Calculated properties

Calculations on an O atom (bonded to 2 Ga and 1 Zn; 3.81 Å from the defect) at an O vacancy holding two H (charge +2; as one H on metal and a hydroxyl; the missing O was bonded to 1 Ga and 2 Zn; nearest metals Ga at 1.7 Å, Zn at 2.1 Å, Zn at 2.1 Å, Zn at 2.9 Å and Zn at 3.8 Å) in amorphous Ga-Zn-O with Ga:Zn = 1:1 with r²SCAN (remark: not checked against measurements; a learned potential made the glass; without the cell's charged background, about 0.2 eV higher per unit of positive charge; with the core hole its sign may differ) yield an initial-state chemical shift of the O 1s binding energy from its mean in the defect-free film of -0.07 eV and an initial-state O 1s core-level binding energy shift relative to the same atom in the defect-free structure of 0.09 eV. Calculations on an O atom (bonded to 1 In and 3 Zn; 3.44 Å from the defect) at an O vacancy (charge +2; the missing O was bonded to 4 Zn; nearest metals Zn at 2.2 Å, Zn at 2.4 Å, Zn at 2.5 Å, Zn at 2.8 Å and Zn at 3.5 Å) in amorphous In-Zn-O with In:Zn = 1:3 with r²SCAN (remark: not checked against measurements; a learned potential made the glass; without the cell's charged background, about 0.2 eV higher per unit of positive charge; with the core hole its sign may differ) yield an initial-state chemical shift of the O 1s binding energy from its mean in the defect-free film of 0.62 eV and an initial-state O 1s core-level binding energy shift relative to the same atom in the defect-free structure of 0.21 eV.